DFT results

- BiInSe3, sheet: DFT-LDA (remark: doubtful) electron affinity χ 4.75 eV
- GeSnS2Se2, sheet, +2.4% uniaxial strain along a shortest lattice vector: GGA-PBEsol electron affinity χ 5.67 eV
- WSSe, sheet, +3% biaxial strain in its plane: WC (remark: doubtful) electron affinity χ 3.82 eV
- Cl2NbS2, atomically thin sheet, same cell size and shape as NbS2Br2: DFT-LDA electron affinity χ 4.41 eV
- Bi3SbSe2Te4, atomically thin sheet, biaxially strained in plane by +0.75%: PBE+rVV10L (remark: doubtful) electron affinity χ 4.87 eV
- BiSbSc2Se4Te2, atomically thin sheet, biaxially strained in plane by -2%: r²SCAN (remark: doubtful) electron affinity χ 3.16 eV
- HfSe4Zr, atomically thin sheet: DFT-LDA electron affinity χ 5.38 eV
- InSe, sheet, +2% biaxial strain in its plane: GGA-PBE electron affinity χ 4.78 eV